RbLiSnBrCl5 in P1, no. 1 was studied in SCAN (remark: doubtful: it includes the strain energy of another functional's geometry), where its mixing energy relative to RbLiSnCl6 and RbLiSnBr6 in the P312 structure equals -0.727 meV per atom.